Computed values

compound  system  functional  remark  segregation energy relative to a substitutional site in bulk Ru (negative = favorable segregation) [eV]
Ta atom at the [12̄10]-axis symmetric tilt grain boundary on the (101̄3) plane of hcp Ru  replacing Ru at the most compressed boundary site, coverage of one solute atom per 0.67 nm²  r²SCAN  this method missed its lab check  0.10